Calculated properties

crystal; symmetry; system; theory; result
Al₂AgLiSe₄; No. 121; [110]–[001] shear strain: +1.8%; DFT (PBEsol); "lowest zone-centre optic mode frequency (negative when imaginary) 53.76 cm^-1; orientationally averaged electronic relative permittivity εr,∞ 6.087; orientationally averaged refractive index in the long-wavelength limit 2.467"
ordered In₀.₄Ga₀.₄Al₀.₂Sb; No. 160; -; PET-MAD-S 1.6 (machine-learned potential); "C44 21.06 GPa; ν (Hill average) 0.277; HV (empirical estimate) 3.599 GPa; vL (polycrystal) 3.818 km/s; polycrystalline shear wave velocity 2.120 km/s; Debye temperature derived from elastic moduli 222.7 K"
CdLiPS₄; No. 82; -; PET-OMat-S (machine-learned potential); E_form -0.6 eV atom⁻¹
CSi₃; No. 31; -; hybrid DFT (HSE06); theoretical band gap 0.0 eV